LaCu3Ni2 (space group Cmmm) by GGA-PBE (remark: doubtful: it includes the strain energy of another functional's geometry) → ΔE_mix vs. P6/mmm LaNi5 and P6/mmm LaCu5 -34.80 meV atom⁻¹